B20 nickel monosilicide (+1.2% uniaxial strain parallel to [111]) was studied in GGA-PBEsol, where its computed energy gap equals 0.00 eV. Experiment gives unstrained NiSi (Pnma) a band gap of 0 eV (metallic, no gap).
Within GGA-PBEsol, Bi$_2$LuAlO$_6$ (No. 123) (lattice parameters set to Bi$_2$ScAlO$_6$ values) is found to have a computed energy gap of 0.00 eV.
Within GGA-PBEsol, indium nitride (InN) (No. 216) ((001) biaxial strain, ε$_∥$ = -3%, ε$_⊥$ = 0) is found to have a computed energy gap of 0.00 eV. Measurements on unstrained InN (zincblende, F-43m) find a band gap of 0.61 eV (direct).
Within r²SCAN, a two-dimensional crystal of NbTeSe is found to have a computed energy gap of 0.00 eV.
NbMo2ReS8 (P-6m2) (-2.25% biaxial strain in the (0001) plane) was studied in PBE+D3(BJ), where its computed energy gap equals 0.00 eV.
Within DFT-LDA, HfZrMo$_2$C$_4$ (No. 12) (-2.4% biaxial strain parallel to (001)) is found to have a computed energy gap of 0.00 eV.
aluminum phosphide (AlP) (No. 186) (lattice parameters set to AlAs values) was studied in PBEsol0, where its computed energy gap equals 3.46 eV. Measurements on unstrained AlP (zincblende, F-43m) find a band gap of 2.45 eV (298 K, indirect).
Hf$_3$TiC$_2$N$_2$ (No. 99) was studied in PW91, where its computed energy gap equals 0.00 eV.